First-principles data

When the dipolar dissociation (DD) channel e⁻ + CBrI → Br⁻ + [CI]⁺ + e⁻ (gas phase) is calculated with CCSD(T)//ωB97X-D3(BJ) (remark: not checked against measurements), the thermochemical threshold energy at 0 K is 7.79 eV.

We ran CCSD(T)//ωB97X-D3(BJ) on S atom elimination from MoSCl$_{4}$ upon gas-phase electron capture to leave the MoCl$_{4}$⁻ anion (remark: not checked against measurements; a large triples correction) and found that its thermochemical threshold energy at 0 K is 0.10 eV.

When dissociative electron attachment to gas-phase PtCl2(CO) producing PtCl2⁻ and CO is calculated with B2GP-PLYP-D3(BJ)//ωB97X-D3(BJ) (remark: not checked against measurements), the thermochemical threshold energy at 0 K is -1.76 eV.

We ran ωB97M-V//ωB97X-D3(BJ) on the process Mo(O)HCl(g) + e⁻ → Mo(O)H(g) + Cl⁺(g) + 2e⁻ (remark: not checked against measurements) and found that its thermochemical threshold energy at 0 K is 17.66 eV.

We ran PBE0-D3(BJ)//ωB97X-D3(BJ) on the gas-phase dissociative electron attachment e⁻ + Hf(NMe2)(OH)2 → Hf(OH)2 + NMe2⁻ (remark: not checked against measurements) and found that its thermochemical threshold energy at 0 K is 3.44 eV.

When the dipolar dissociation (DD) channel e⁻ + ZnHI → I⁻ + [ZnH]⁺ + e⁻ (gas phase) is calculated with ωB97M-V//ωB97X-D3(BJ) (remark: not checked against measurements), the thermochemical threshold energy at 0 K is 8.25 eV.

We ran ωB97M-V//ωB97X-D3(BJ) on F atom elimination from ClF$_{3}$ upon gas-phase electron capture to leave the ClF$_{2}$⁻ anion (remark: not checked against measurements) and found that its thermochemical threshold energy at 0 K is -2.63 eV.

We ran ωB97M-V//ωB97X-D3(BJ) on the gas-phase ion-pair formation e⁻ + WO2(NEtMe)2 → WO2(NEtMe)⁻ + NEtMe⁺ (rearranged) + e⁻ (remark: not checked against measurements) and found that its thermochemical threshold energy at 0 K is 7.18 eV.

We ran r2SCAN-D4//ωB97X-D3(BJ) on the gas-phase dissociative ionization e⁻ + GeHMe3 → GeMe3 + H⁺ + 2 e⁻ (remark: not checked against measurements) and found that its thermochemical threshold energy at 0 K is 17.11 eV.

When O atom elimination from AsOF$_{3}$ upon gas-phase electron capture to leave the AsF$_{3}$⁻ anion is calculated with PBE0-D3(BJ)//ωB97X-D3(BJ) (remark: not checked against measurements), the thermochemical threshold energy at 0 K is 1.96 eV.

We ran r2SCAN-D4//ωB97X-D3(BJ) on the gas-phase dissociative electron attachment e⁻ + Ge(OEt)4 → Ge(OEt)3⁻ + OEt (remark: not checked against measurements; a structure keeps a stray imaginary mode) and found that its thermochemical threshold energy at 0 K is 1.09 eV.

We ran PBE0-D3(BJ)//ωB97X-D3(BJ) on the process WCl$_{5}$(C$_{2}$H$_{4}$)(g) + e⁻ → WCl$_{4}$(C$_{2}$H$_{4}$)(g) + Cl⁺(g) + 2e⁻ (remark: not checked against measurements; a ground state's spin is unsure) and found that its thermochemical threshold energy at 0 K is 15.46 eV.